Computed values

At the rev-vdW-DF2//r2SCAN+rVV10 level, the reaction Ti(hfac)* + F* + Hhfac(g) → Ti(hfac)2* + HF(g) at a top Ti atom (originally bonded to 4 O and 2 F) on anatase TiO₂(101) fluorinated to 10.3 F per nm² (A = 1.16 nm² per surface cell) (remark: not checked against measurements; a state may be metastable; crowded by its periodic images) shows a reaction energy ΔE for taking up the ligand of 0.95 eV.
At the RPBE//r2SCAN+rVV10 level, the reaction InCl3* + THF(g) → InCl3(THF)* at a top In atom (originally bonded to 5 O) on bare bixbyite In2O3(111) (1.78 nm² cell) (remark: not checked against measurements; a state may be metastable; the last uptake includes an O atom's return to its site) shows a reaction energy ΔE for taking up the ligand of -0.76 eV.
According to RPBE//r2SCAN+rVV10, the reaction Zn(N2H4)* + N2H4(g) → Zn(N2H4)2* at a top Zn atom (originally bonded to 4 F and 1 O) on fluorinated (101̄0)-oriented wurtzite ZnO, fluorine areal density 11.9×10¹⁴ cm⁻² (A = 1.34 nm² per surface cell) (remark: not checked against measurements; a state may be metastable; the surface is metastable, as it has a lower form) has a reaction energy ΔE for taking up the ligand of -0.60 eV.
According to HSE06-D3(BJ)//r2SCAN+rVV10, the reaction Al(OCH3)2* + F* + Si(CH3)3(OCH3)(g) → Al(OCH3)3* + SiF(CH3)3(g) at a top Al atom (originally bonded to 3 F and 3 O) on F-terminated α-Al₂O₃(0001) (10.2 F/nm²) (restructured surface, 1.37 nm² supercell) (remark: not checked against measurements; the starting site has a lower form; the surface has many rebuilt forms, and lower ones may exist) has a reaction energy ΔE for taking up the ligand of -0.48 eV.
According to RPBE//r2SCAN+rVV10, the reaction Mo(CO)4* + CO(g) → Mo(CO)5* at the added Mo atom (originally bonded to 4 Mo) on Mo(110) + adatom (A = 1.75 nm² per surface cell) (remark: not checked against measurements; a ligand lies nearer to the terrace than to the adatom; a state may be metastable) has a reaction energy ΔE for taking up the ligand of -1.52 eV.
At the ωB97M-V//r2SCAN+rVV10 level, the reaction In* + PMe3(g) → In(PMe3)* at a top In atom (originally bonded to 6 F) on InF₃(011̄2) facet (A = 1.17 nm² per surface cell) (remark: not checked against measurements) shows a reaction energy ΔE for taking up the ligand of -1.52 eV.
According to rev-vdW-DF2//r2SCAN+rVV10, the reaction Hf(C2H5)2* + F* + C2H6(g) → Hf(C2H5)3* + HF(g) at a top Hf atom (originally bonded to 6 F) on glassy HfF₄ (A = 1.39 nm² per surface cell) (remark: not checked against measurements; one site of one small amorphous model) has a reaction energy ΔE for taking up the ligand of 2.92 eV.
At the RPBE//r2SCAN+rVV10 level, the reaction Ga* + CH3COOH(g) → Ga(CH3COO)* + H* (on O) at a top Ga atom (originally bonded to 3 O) on bare β-Ga2O3(010) (1.37 nm² cell) (remark: not checked against measurements; the surface is metastable, as it has a lower form) shows a reaction energy ΔE for taking up the ligand of -2.29 eV.
At the rev-vdW-DF2//r2SCAN+rVV10 level, the reaction Zr(py)* + pyridine(g) → Zr(py)2* (py = pyridine) at a top Zr atom (originally bonded to already come out onto the surface, 6.4 Å from its site, and has 6 F) on fluorinated monoclinic ZrO2(-111), with 18.0 F per nm² (in a rebuilt form of the surface, 1.33 nm² cell) (remark: not checked against measurements; crowded by its periodic images; includes a rearrangement of the surface; the surface has many rebuilt forms, and lower ones may exist; the surface is metastable, as it has a lower form) shows a reaction energy ΔE for taking up the ligand of -1.59 eV.
According to ωB97M-V//r2SCAN+rVV10, the reaction Hf(acac)2* + F* + Hacac(g) → Hf(acac)3* + HF(g) at a top Hf atom (originally bonded to 5 F and 1 O) on non-crystalline HfO₂ with 6.7 F atoms per square nanometre (A = 1.19 nm² per surface cell) (remark: not checked against measurements; a state may be metastable; crowded by its periodic images; one patch of a glass that a learned potential made; the surface is metastable, as it has a lower form) has a reaction energy ΔE for taking up the ligand of -0.32 eV.
According to r2SCAN+rVV10, the reaction Cu* + Hhfac(g) → Cu(hfac)* + H* (on O) at a top Cu atom (originally bonded to 1 O) on clean Cu₂O(111) surface (A = 1.24 nm² per surface cell) (remark: not checked against measurements) has a reaction energy ΔE for taking up the ligand of -1.71 eV.
According to r2SCAN+rVV10, the reaction Al(Me2amd)2* + F* + H(Me2amd)(g) → Al(Me2amd)3* + HF(g) (Me2amd = N,N'-dimethylacetamidinate) at the added Al atom (originally bonded to 5 F) on (011̄2) face of α-AlF₃ after addition of one AlF₃ formula unit (A = 1.92 nm² per surface cell) (remark: not checked against measurements; a state may be metastable) has a reaction energy ΔE for taking up the ligand of 1.13 eV.
At the RPBE//r2SCAN+rVV10 level, the reaction Ga* + F* + Si(CH3)3(OCH3)(g) → Ga(OCH3)* + SiF(CH3)3(g) at a top Ga atom (originally bonded to 5 F) on GaF₃(011̄2) (5-fold-coordinated site) (A = 2.01 nm² per surface cell) (remark: not checked against measurements) shows a reaction energy ΔE for taking up the ligand of -0.55 eV.
At the RPBE//r2SCAN+rVV10 level, the reaction Zn* + F* + HCl(g) → ZnCl* + HF(g) at a top Zn atom (originally bonded to 5 F) on ZnF₂(110) facet (A = 1.65 nm² per surface cell) (remark: not checked against measurements) shows a reaction energy ΔE for taking up the ligand of -0.08 eV.
At the ωB97M-V//r2SCAN+rVV10 level, the reaction Mg(acnac)* + Hacnac(g) → Mg(acnac)2* + H* (on O) (acnac = 4-iminopent-2-en-2-olate) at a top Mg atom (originally bonded to 5 O) on bare MgO(100) (1.41 nm² cell) (remark: not checked against measurements) shows a reaction energy ΔE for taking up the ligand of -1.37 eV.
According to r2SCAN+rVV10, the reaction CoH* + Cl* + H2(g) → CoH2* + HCl(g) at a top Co atom (originally bonded to 5 Cl) on CoCl₂(101̄4) facet (A = 1.49 nm² per surface cell) (remark: not checked against measurements; a state may be metastable; another spin state is close in energy; includes a rearrangement of the surface) has a reaction energy ΔE for taking up the ligand of 1.49 eV.
According to RPBE//r2SCAN+rVV10, the reaction Ba* + F* + HI(g) → BaI* + HF(g) at a top Ba atom (originally bonded to 7 F) on BaF₂(111) facet (A = 1.48 nm² per surface cell) (remark: not checked against measurements) has a reaction energy ΔE for taking up the ligand of -0.11 eV.
According to rev-vdW-DF2//r2SCAN+rVV10, the reaction Zr* + F* + Al(CH3)3(g) → Zr(CH3)* + AlF(CH3)2(g) at a top Zr atom (originally bonded to 6 F) on glassy ZrF₄ (A = 1.39 nm² per surface cell) (remark: not checked against measurements; one site of one small amorphous model) has a reaction energy ΔE for taking up the ligand of 0.34 eV.
According to r2SCAN+rVV10, the reaction Hf(CH3)3* + F* + Al(CH3)3(g) → Hf(CH3)4* + AlF(CH3)2(g) at a top Hf atom (originally bonded to 6 F) on glassy HfOF₂ (A = 1.39 nm² per surface cell) (remark: not checked against measurements; one site of one small amorphous model) has a reaction energy ΔE for taking up the ligand of 0.44 eV.
According to RPBE//r2SCAN+rVV10, the reaction YH* + F* + H2(g) → YH2* + HF(g) at a top Y atom (originally bonded to 8 F) on YF₃(010) facet (A = 1.66 nm² per surface cell) (remark: not checked against measurements) has a reaction energy ΔE for taking up the ligand of 1.81 eV.
According to RPBE//r2SCAN+rVV10, the reaction RhCl2(CO)* + CO(g) → RhCl2(CO)2* at the added Rh atom (originally bonded to 3 Rh) on Rh(111) + adatom (A = 1.55 nm² per surface cell) (remark: not checked against measurements; a state may be metastable; its electronic state is in doubt; r2SCAN+rVV10's magnetism here may be an artefact) has a reaction energy ΔE for taking up the ligand of -1.69 eV.
According to rev-vdW-DF2//r2SCAN+rVV10, the reaction Sc* + F* + SiCl4(g) → ScCl* + SiFCl3(g) at a top Sc atom (originally bonded to 6 F) on ScF₃(100) surface at a six-coordinate site (A = 1.62 nm² per surface cell) (remark: not checked against measurements) has a reaction energy ΔE for taking up the ligand of -0.35 eV.
According to rev-vdW-DF2//r2SCAN+rVV10, the reaction La(py)* + pyridine(g) → La(py)2* (py = pyridine) at a top La atom (originally bonded to 9 F) on LaF₃(0001) facet (A = 1.33 nm² per surface cell) (remark: not checked against measurements; a state may be metastable) has a reaction energy ΔE for taking up the ligand of 0.08 eV.
At the r2SCAN+rVV10 level, the reaction Cu* + pyridine(g) → Cu(py)* (py = pyridine) at a top Cu atom (originally bonded to 4 Cl) on CuCl2(001) (1.67 nm² cell) (remark: not checked against measurements; a lower magnetic state may exist; a state may be metastable) shows a reaction energy ΔE for taking up the ligand of -0.33 eV.
According to RPBE//r2SCAN+rVV10, the reaction Mg* + Cl* + H2(g) → MgH* + HCl(g) at a top Mg atom (originally bonded to 5 Cl) on MgCl₂(101̄4) facet (A = 1.56 nm² per surface cell) (remark: not checked against measurements) has a reaction energy ΔE for taking up the ligand of 1.82 eV.
At the rev-vdW-DF2//r2SCAN+rVV10 level, the reaction Al(CH3)2* + F* + Al(CH3)3(g) → Al(CH3)3* + AlF(CH3)2(g) at a top Al atom (originally bonded to 4 F and 2 O) on glassy AlOF (restructured surface, 1.39 nm² supercell) (remark: not checked against measurements; a state may be metastable; one site of one small amorphous model) shows a reaction energy ΔE for taking up the ligand of 1.29 eV.
According to HSE06-D3(BJ)//r2SCAN+rVV10, the reaction Zr(hfac)2* + F* + Hhfac(g) → Zr(hfac)3* + HF(g) at the added Zr atom (originally bonded to 6 F) on β-ZrF4(100) with one added ZrF4 unit (1.54 nm² cell) (remark: not checked against measurements; crowded by its periodic images) has a reaction energy ΔE for taking up the ligand of 0.02 eV.
According to r2SCAN+rVV10, the reaction Co* + PF3(g) → Co(PF3)* at the added Co atom (originally bonded to 3 Co) on Co(0001) + adatom (A = 1.31 nm² per surface cell) (remark: not checked against measurements; a state may be metastable) has a reaction energy ΔE for taking up the ligand of -1.26 eV.
At the HSE06-D3(BJ)//r2SCAN+rVV10 level, the reaction Zr* + F* + HCl(g) → ZrCl* + HF(g) at a top Zr atom (originally bonded to already come out onto the surface, 6.4 Å from its site, and has 6 F) on fluorinated (1̄11) surface of monoclinic ZrO₂ with 18.0 F atoms per nm² (restructured surface, 1.33 nm² supercell) (remark: not checked against measurements; the surface has many rebuilt forms, and lower ones may exist; the surface is metastable, as it has a lower form) shows a reaction energy ΔE for taking up the ligand of 0.15 eV.
At the RPBE//r2SCAN+rVV10 level, the reaction Ni* + Cl* + H2O(g) → Ni(OH)* + HCl(g) at a top Ni atom (originally bonded to 5 Cl) on NiCl2(10-14) (1.44 nm² cell) (remark: not checked against measurements) shows a reaction energy ΔE for taking up the ligand of 0.37 eV.
According to RPBE//r2SCAN+rVV10, the reaction Si* + F* + Hacac(g) → Si(acac)* + HF(g) at a top Si atom (originally bonded to 3 O and 1 F) on α-cristobalite SiO₂(101) slab with a surface concentration of 4.9 F atoms per nm² (A = 1.63 nm² per surface cell) (remark: not checked against measurements) has a reaction energy ΔE for taking up the ligand of 1.16 eV.